(100)-oriented Zn3 Zr2 surface in Fdd2, no. 43, thickness t = 9.3 Å by r2SCAN+SOC (remark: doubtful: it includes the strain energy of another functional's geometry) -> surface energy per unit area 1.84 J m-2
(110)-oriented Pb3 Se2 Sn2 Te3 surface in C2/m, no. 12, thickness t = 8.3 Å by PBEsol+SOC (remark: doubtful: it includes the strain energy of another functional's geometry) -> surface energy per unit area 0.39 J m-2
(100)-oriented Cu1 O1 Se1 Y1 surface in P4/nmm, no. 129, thickness t = 5.8 Å by mBEEF (remark: doubtful: it includes the strain energy of another functional's geometry) -> surface energy per unit area 0.86 J m-2
(10-10)-oriented Ir1 Sr1 Zn2 surface in P63/mmc, no. 194, thickness t = 3.7 Å by r2SCAN+D3(BJ) (remark: doubtful: it includes the strain energy of another functional's geometry) -> surface energy per unit area 1.27 J m-2
(10-10)-oriented Cd3 S2 Te1 surface in P63mc, no. 186, thickness t = 7.4 Å by r2SCAN-L (remark: doubtful: it includes the strain energy of another functional's geometry) -> surface energy per unit area 0.26 J m-2
(001)-oriented In1 Mg1 Sr3 surface in Cmcm, no. 63, thickness t = 5.8 Å by HISS (remark: doubtful: it includes the strain energy of another functional's geometry) -> surface energy per unit area 0.46 J m-2
ScTi3In3 in P63/m, (0001) surface, 7.0 Å film by HSE06 (remark: doubtful: it includes the strain energy of another functional's geometry) -> surface energy per unit area 1.31 J m-2
(110)-oriented ordered Hf0.5Zr2.5Ru2 surface in P4/mmm, no. 123, thickness t = 4.6 Å by r2SCAN+SOC (remark: doubtful: it includes the strain energy of another functional's geometry) -> surface energy per unit area 1.90 J m-2
FeAs4 in C2/m, (001) surface, 9.3 Å film by HSE06 (remark: doubtful: it includes the strain energy of another functional's geometry) -> surface energy per unit area 1.65 J m-2
(10-10)-oriented Cd3 S2 Se1 surface in P63mc, no. 186, thickness t = 10.9 Å by CHGNet 0.3.0 (machine-learned potential) -> surface energy per unit area 0.18 J m-2
(110)-oriented Co2 Fe3 Pd1 surface in P4/mmm, no. 123, thickness t = 7.7 Å by r2SCAN -> surface energy per unit area 2.30 J m-2
(11-20)-oriented C2 Nb1 Ta2 W1 surface in P3m1, no. 156, thickness t = 4.6 Å by PBEsol -> surface energy per unit area 3.62 J m-2